DFT results

[DFT-r2SCAN] amorphous InGaZnO4 of low density (5.53 g/cm³), Ga atom (bonded to 4 O; 3.76 Å from the defect) at an O vacancy (charge 0; the missing O was bonded to 1 In, 1 Ga and 1 Zn; nearest metals Ga at 1.5 Å, Zn at 1.7 Å, In at 2.1 Å, Ga at 2.8 Å and Ga at 3.3 Å) (remark: such values missed their lab check; a learned potential made the glass): nuclear quadrupole coupling constant C_Q of ⁷¹Ga = 13.7 MHz, asymmetry parameter η of the electric field gradient tensor = 0.04